DFT results

Formula, Symmetry, Case, Theory, Remark, Result, experiment
(110)-oriented Cd2STe surface, I-42d, -, r2SCAN meta-GGA, -, surface energy σ 0.3 J/m², -
HgMg2Te3, Cmc21, temperature: 300, "Boltzmann equation in PET-MAD, on a structure that the potential relaxed and DFT didn't", -, "coherence fraction κC/κL at 300 K (MLIP, BTE) 5.26 %; 4-phonon scattering normalised by total scattering for heat-transporting modes at 300 K (phonon Boltzmann equation, MLFF) 21.5 %; mean free path above which phonons carry half of the heat at 300 K (Boltzmann transport, machine-learned potential) 79.1 nm; aa component of the lattice thermal conductivity tensor at 300 K (phonon Boltzmann equation, ML interatomic potential) 1.11 W/mK; lattice thermal conductivity κb at 300 K from BTE calculations with an ML potential 1.33 W/mK; MLIP-based BTE lattice thermal conductivity along c at 300 K 1.72 W/mK", -
Mn2O6Pt, P42/mnm, -, r2SCAN+U, -, formation energy per atom -1.5 eV atom⁻¹, -
Mn2HfO6, P-31m, temperature: 300, Boltzmann equation in r2SCAN+U, without scattering by spins, "average κ_lat (r2SCAN+U, 300 K) 20.9 W/mK; minimum over directions of the lattice thermal conductivity κl at 300 K from Boltzmann transport using r2SCAN with a Hubbard U correction 18.71 W/mK; r2SCAN+U Boltzmann-transport phonon thermal conductivity anisotropy factor (highest/lowest direction) at T = 300 K 1.17", -
GeMnO5Ti, Pnnm, -, "HSE06, on the structure from r2SCAN+U", -, high-frequency dielectric constant 4.10, -
AlMoF6, R-3, "temperature: 300, mass of: Al, mass: 184.0", "Boltzmann equation in r2SCAN+U+rVV10, with Al's mass set to 184", without scattering by spins, "r2SCAN+U phonon thermal conductivity in the b direction at 300 K from the Boltzmann transport equation with one element's atomic mass changed 13.57 W/mK; lattice thermal conductivity along the c axis at 300 K (BTE, r2SCAN+U, one element's mass altered) 18.60 W/mK", -
F3NZn3, Pm-3m, temperature: 300, r2SCAN meta-GGA, -, "lattice thermal conductivity along the most conductive direction at 300 K (BTE, r2SCAN) 5.76 W/mK; mean κ_lat at 300 K with no phonon–isotope scattering (r2SCAN phonon BTE) 5.81 W/mK; four-phonon (4ph) share of scattering among the phonons responsible for heat transport at 300 K from the Peierls–Boltzmann equation in r2SCAN 17.1 %; phonon mean-free-path at a normalised accumulated thermal conductivity of 0.5 at 300 K (Peierls–Boltzmann equation, r²SCAN) 18.2 nm; lattice thermal conductivity along the a axis at 300 K from the Boltzmann transport equation with r2SCAN 5.76 W/mK; phonon thermal conductivity along b at 300 K from r²SCAN Boltzmann transport calculations 5.76 W/mK", -
BeAl2SiN4, I-4, -, the RPA on the rivals' mixture (on r2SCAN's orbitals), -, ΔE_RPA relative to the competing phase mixture 45 meV/atom, -
neodymium aluminate perovskite, R-3c, -, the Bethe-Salpeter equation (on r2SCAN's bands), -, S1 exciton binding energy (BSE) 0.374 eV; energy of the first non-dark singlet exciton relative to the lowest singlet 374 meV; exciton singlet–triplet splitting 27.4 meV, -
CaCo5O10, C2/c, -, r2SCAN+U, -, volume per atom 12 Å³ per atom, -
Ba3Nd2F12, P-6, -, DFT-LDA, -, incompressibility 72 GPa, -
CsMg5ZnAl5Te14, P1, -, r2SCAN meta-GGA, -, formation energy per atom -0.8 eV atom⁻¹, -
AgBa4HgSbSi, P4/mmm, -, r2SCAN+rVV10, -, shear modulus 20 GPa; Young's modulus of elasticity 51 GPa, -
Hf7O16Zr, P1, -, r2SCAN meta-GGA, -, formation energy per atom -3.8 eV atom⁻¹, -
BiIrS, P213, "temperature: 300, mass of: S, mass: 79.0", "Boltzmann equation in r2SCAN+rVV10, with S's mass set to 79", -, "average lattice thermal conductivity at 300 K (BTE, r2SCAN) with the atomic mass of one element changed 11.24 W/mK; lattice thermal conductivity along the most conductive direction at 300 K (BTE, r2SCAN, atomic mass of one element changed) 11.24 W/mK; lattice thermal conductivity along the least conductive direction at 300 K (BTE, r2SCAN, one element's atomic mass modified) 11.24 W/mK; ratio of κph along the most conductive direction to that along the least conductive at 300 K with one element assigned a different mass (Boltzmann transport, r²SCAN meta-GGA) 1.00; r2SCAN BTE isotope-pure κph at T = 300 K, averaged over directions, with one element assigned a different mass 11.28 W/mK; average phonon linewidth-to-frequency ratio at 300 K from the r2SCAN Boltzmann transport equation with the mass of one element modified 0.40 %", -
Ag2HgSiTe4, Pc, -, r2SCAN meta-GGA, -, magnetization M 0.0 μ_B/atom, -
LiCuSe, F-43m, (111) surface, r2SCAN meta-GGA, -, surface energy σ 0.3 J/m², -
ilmenite magnesium metastannate, -, -, a fit to the RPA's screening (on r2SCAN's bands), -, screening parameter 1.44 Å⁻¹, -
NbRbS2, P-6m2, "wavelength: 780, thickness: 1500, diameter: 20, bias: 2, gap: HSE06, bands: hse06", "a photodiode's simulation (drift-diffusion, with HSE06's gap and carriers and r2SCAN+rVV10's spectrum)", -, PD bandwidth 5.85 GHz; quantum efficiency at a wavelength of 780 nm 100 %; bandwidth-efficiency product 5.85 GHz; photocurrent density at saturation 311.0 A/cm², -
MgO2Zn, P3m1, -, GGA-PBEsol, -, shear modulus 43 GPa; Young's modulus of elasticity 116 GPa, -
GaN, R3m, -, r2SCAN meta-GGA, -, "lattice thermal conductivity along the a axis at 300 K from the Boltzmann transport equation with r2SCAN 192.56 W/mK; phonon thermal conductivity along b at 300 K from r²SCAN Boltzmann transport calculations 192.56 W/mK; lattice thermal conductivity κL in the c direction at 300 K from the phonon BTE with the r2SCAN functional 185.03 W/mK; phonon mean-free-path at a normalised accumulated thermal conductivity of 0.5 at 300 K (Peierls–Boltzmann equation, r²SCAN) 313.3 nm; mean κ_lat at 300 K with no phonon–isotope scattering (r2SCAN phonon BTE) 262.67 W/mK; four-phonon (4ph) share of scattering among the phonons responsible for heat transport at 300 K from the Peierls–Boltzmann equation in r2SCAN 5.5 %", "GaN (P63mc): thermal conductivity 2 W/(cm K) (single crystal, 1e+18 carriers per cm³, in the basal plane, 298 K, n-type, laser flash), thermal conductivity 200 W/(m K) (single crystal, 1e+18 carriers per cm³, along c, 298 K, n-type, laser flash)"
Ra7BaPd2Te2, P3m1, -, r2SCAN+rVV10, -, magnetization M 0.0 μ_B/atom, -
Ba3La2Ge2Te4, R3m, -, "r2SCAN+rVV10, from the optical spectrum", -, ħω_p (Drude) 2.33 eV, -
GaN3V4, P-6m2, -, DFT-LDA, -, volume per atom 9 Å³ per atom, -